Relaxed structures from a DFT study of gaseous NbCl5(NCMe); name: (acetonitrile)pentachloroniobium

They can include metastable forms and fragments. An ion may have rearranged or come apart. Learned potentials proposed many of the starting structures.

The neutral form of NbCl5(NCMe) (2 C, 5 Cl, 3 H, 1 N and 1 Nb atoms, singlet), relaxed in ωB97X-D3(BJ):
12
pbc="F F F"
Nb 1.195 -0.204 1.75
Cl -0.242 1.433 2.532
Cl 2.262 -1.775 0.427
Cl -0.41 -1.791 2.262
Cl 2.422 1.45 0.695
Cl 2.461 -0.424 3.59
C -1.558 0.265 -2.284
C -0.746 0.128 -1.084
N -0.109 0.021 -0.145
H -2.171 1.163 -2.204
H -0.904 0.344 -3.154
H -2.2 -0.61 -2.386

The cation of NbCl5(NCMe) (2 C, 5 Cl, 3 H, 1 N and 1 Nb atoms, charge +1, doublet), relaxed in ωB97X-D3(BJ):
12
pbc="F F F"
Nb 0.953 -0.173 1.882
Cl -0.159 1.672 2.434
Cl 2.419 -1.474 0.429
Cl -0.427 -1.883 2.231
Cl 2.605 1.051 0.57
Cl 2.243 -0.371 3.665
C -1.53 0.237 -2.289
C -0.774 0.118 -1.056
N -0.178 0.023 -0.085
H -2.135 -0.661 -2.427
H -2.179 1.113 -2.229
H -0.837 0.347 -3.126

The anion of NbCl5(NCMe) (2 C, 5 Cl, 3 H, 1 N and 1 Nb atoms, charge -1, doublet), relaxed in ωB97X-D3(BJ):
12
pbc="F F F"
Nb 1.038 0.591 2.074
Cl -0.234 2.207 0.994
Cl 2.864 2.122 2.226
Cl 1.065 0.291 4.36
Cl -0.807 -0.947 1.894
Cl 2.252 -0.722 0.59
C -0.905 -0.561 -1.552
C -1.276 -0.645 -2.963
N -1.573 -0.716 -4.072
H -1.048 0.453 -1.179
H 0.142 -0.835 -1.415
H -1.518 -1.236 -0.957

The neutral form of NbCl4(NCMe) (2 C, 4 Cl, 3 H, 1 N and 1 Nb atoms, doublet), relaxed in ωB97X-D3(BJ):
11
pbc="F F F"
Nb -0.448 1.69 1.435
Cl -0.519 0.017 2.995
Cl 1.708 2.271 0.901
Cl -0.882 3.433 2.873
Cl -2.073 2.228 -0.085
C 0.473 -1.975 -1.666
C 0.168 -0.892 -0.743
N -0.07 -0.041 -0.02
H 1.544 -1.988 -1.868
H -0.072 -1.818 -2.598
H 0.171 -2.925 -1.223

The cation of NbCl4(NCMe) (2 C, 4 Cl, 3 H, 1 N and 1 Nb atoms, charge +1, singlet), relaxed in ωB97X-D3(BJ):
11
pbc="F F F"
Nb -0.41 1.704 1.443
Cl -0.428 0.065 2.938
Cl 1.553 2.421 0.694
Cl -0.807 3.374 2.844
Cl -2.196 1.98 0.154
C 0.471 -1.962 -1.661
C 0.208 -0.875 -0.735
N 0.002 -0.018 -0.006
H 1.48 -2.342 -1.491
H 0.384 -1.59 -2.684
H -0.257 -2.758 -1.495

The anion of NbCl4(NCMe) (2 C, 4 Cl, 3 H, 1 N and 1 Nb atoms, charge -1, singlet), relaxed in ωB97X-D3(BJ):
11
pbc="F F F"
Nb 0.261 1.323 0.453
Cl 0.038 -0.048 2.357
Cl 2.492 2.02 0.645
Cl -0.426 3.215 1.837
Cl -1.519 2.018 -0.946
C -0.387 -1.826 -0.647
C 0.182 -0.461 -0.556
N 1.003 0.238 -1.161
H 0.158 -2.442 -1.367
H -1.432 -1.745 -0.957
H -0.371 -2.292 0.341
